{"compound": "reaction Al(N(CH3)2)I* → Al(N(CH3)2)* + I* on Al/Cu-terminated θ-CuAl2(101)", "method": "RPBE//rev-vdW-DF2", "remark": "the surface itself rearranges", "barrier height from the adsorbed reactant to the transition state [eV]": 0.33}
{"compound": "the reaction IrCp(CO)2* → IrCp(CO)* + CO* on Ir(211) precovered with 7.7 NH per nm²", "system": "1.82 nm² cell", "method": "RPBE//rev-vdW-DF2", "barrier height from the adsorbed reactant to the transition state [eV]": 0.74, "energy of the activated complex relative to the reactant in the gas phase [eV]": 0.56, "TS energy shift, covered minus clean surface, gas-referenced [eV]": 3.17}